DFT results

| Compound | System | Functional | Remark | Result |
|---|---|---|---|---|
| pristine Co(0001) | surface Co atom (bonded to H and 9 Co; level with the adsorbate-free surface's top heavy atom; one of 4 alike) beside the adsorbed product of the step H2 → H* + H* (H2 dissociates at a bond to H), θ = 1.19 nm⁻² | RPBE ΔSCF on r²SCAN+rVV10 geometries | the product may have lower forms; about the mean of a spin-split line | Co 2p3/2 CLS relative to the substrate component -0.14 eV |
| CoSi₂(111) (bare, Si-Co-Si termination) | Co atom (bonded to 4 C and Co) of intact adsorbed Co2(CO)8, θ = 0.91 nm⁻² | r²SCAN ΔSCF on r²SCAN+rVV10 geometries | not checked against measurements; at best metastable, as a reacted form is lower; a charge-transfer final state, so the main line may lie higher; less sure for a transition metal in a compound | E_B(Co 2p3/2) + Φ(adsorbate-free surface) − E_B(Co 2p3/2, Co bonded to 5 C and Co in Co₂(CO)₈ gas) -1.59 eV; core-hole relaxation part of the work-function-corrected ΔE_B(Co 2p3/2) w.r.t. Co attached to 5 C and Co in gas-phase Co₂(CO)₈ (adsorbate-free surface's φ added) -2.09 eV |